Calculated properties

LaIr4B4 [P4_2/n, No. 86], neutral B-site vacancy (V_B), simulation box of 36 atoms by DFT-HSE06 => near-Fermi-level density of states (DOS, window half-width ≈ 0.4 eV) 0.292 states/eV per atom
Hf2Zr2Ni3As8 [P-4m2, No. 115] by MACE-MPA-0 (machine-learned potential) => E_form -0.7 eV per atom
(101)-oriented Ta5Cu4Ge4 surface [I4/m, No. 87], 10.3 Å thick film by r2SCAN+SOC => electron work function 4.3 eV
Al3B2As5 [Imm2, No. 44] by DFT (LDA) => electron effective mass 0.30 mₑ